compound; case; method; remark; result
freestanding (112)-oriented tetragonal HfO2 (P42/nmc) thin film with a thickness of 8 cation layers; indexed on a 3.6 × 3.6 × 5.2 Å cell, 1×2 cell, bare; r²SCAN+rVV10; "not checked against measurements; it may have no barrier to the lower form; only metastable"; "avg. bond length (cation layer no. 1 from the surface, top/bottom avg.) 2.068 Å; avg. bond length (cation layer no. 2 from the surface, top/bottom avg.) 2.097 Å; avg. bond length (cation layer no. 3 from the surface, top/bottom avg.) 2.144 Å; avg. bond length (cation layer no. 4 from the surface, top/bottom avg.) 2.128 Å"
freestanding (110)-oriented tetragonal Hf0.5Zr0.5O2 (P42/nmc) thin film with a thickness of 6 cation layers; indexed on a 3.6 × 3.6 × 5.2 Å cell, Hf and Zr in alternate planes, at -3% biaxial strain, bare; r²SCAN+rVV10; "not checked against measurements; it may have no barrier to the lower form; only metastable"; "avg. bond length (cation layer no. 1 from the surface, top/bottom avg.) 2.052 Å; avg. bond length (cation layer no. 2 from the surface, top/bottom avg.) 2.131 Å; avg. bond length (cation layer no. 3 from the surface, top/bottom avg.) 2.144 Å"
freestanding (100)-oriented tetragonal ZrO2 (P42/nmc) thin film with a thickness of 8 cation layers; indexed on a 3.6 × 3.6 × 5.2 Å cell, at +1.5% biaxial strain, bare; r²SCAN+rVV10; "not checked against measurements; it may have no barrier to the lower form; only metastable"; "avg. bond length (cation layer no. 1 from the surface, top/bottom avg.) 2.112 Å; avg. bond length (cation layer no. 2 from the surface, top/bottom avg.) 2.146 Å; avg. bond length (cation layer no. 3 from the surface, top/bottom avg.) 2.174 Å; avg. bond length (cation layer no. 4 from the surface, top/bottom avg.) 2.152 Å"